crystal & symmetry & system & method & remark & result \\
\hline
rhombohedral F$_6$FeMg & R$\bar{3}$ & +1.6% biaxial strain in the (0001) plane & GGA-PBEsol & - & largest spin moment on one atom 3.164 μB \\
trigonal Pb$_3$S$_4$Se$_2$Sn$_3$ & P3m1 & +2% uniaxial strain along [0001], other dimensions held & HSE & - & calculated band gap 0.60 eV \\
cubic H$_6$Li$_2$Pt & Fm$\bar{3}$m & +3.6% biaxial strain in the (001) plane, other dimensions held & GGA-PBEsol & - & lowest optical phonon at the zone centre (negative if imaginary) 129.3 cm⁻¹; mean electronic relative permittivity 4.196; long-wavelength refractive index (mean over directions) 2.048; birefringence (extraordinary less ordinary index) -0.001 \\
tetragonal Ga$_2$S$_2$Te & I4$_1$md & -0.75% biaxial strain in the (110) plane & r²SCAN & - & calculated smallest direct gap 2.548 eV \\
tetragonal BaCo$_2$Ge$_2$ & I4/mmm & on the lattice of CaCo2Ge2 & MACE-MPA-0 (machine-learned potential) & without LO-TO splitting & highest zone-center phonon 316 cm⁻¹ \\
tetragonal RhSnSr & P4/nmm & +1% uniaxial strain along [110] & GGA-PBEsol & - & volume 25.1 Å³ per atom \\
Y2InBiO7 & Ama2 & - & GGA-PBEsol & - & volume 13.4 Å³ per atom \\
Hg2Mg2Se3Te & P-4m2 & -0.8% biaxial strain in the (100) plane & r2SCANh & - & calculated band gap 1.07 eV \\
Nb2Pd & Fmmm & -0.5% biaxial strain in the (100) plane & HSE & - & density of states within about 0.2 eV of the Fermi level 0.546 states/eV per atom; mean Fermi velocity 6.218 10⁵ m/s; energy relative to the unstrained cell 0.353 meV/atom; mean in-plane stress, positive in tension -0.753 GPa \\
Rb2SeCl4I2 & I4/m & - & r2SCAN+D4 & - & hole mass (harmonic mean over directions) 1.662 m_e \\
orthorhombic K$_2$LiNaSe$_4$Zn$_2$ & C222 & - & r²SCAN & - & electron effective mass 0.22 electron masses \\
MgZn5S3Se3 & P3m1 & - & GGA-PBEsol & - & calculated band gap 1.42 eV \\
monoclinic AcRb$_2$S$_4$Y & P2/m & - & HSE & - & calculated band gap 3.43 eV \\
rhombohedral CuMn$_2$O$_6$Sn & R3 & - & DFT-LDA & - & magnetic moment 0.70 μB per atom \\
orthorhombic Fe$_5$Pt & Cmmm & - & rVV10 & - & magnetic moment 2.23 μB per atom \\
rhombohedral Hg$_2$S$_5$Zn$_3$ & R3m & +2% uniaxial strain along [11-20] & SevenNet-l3i5 (machine-learned potential) & - & energy relative to the unstrained cell 1.456 meV/atom; uniaxial stress, positive in tension 1.020 GPa \\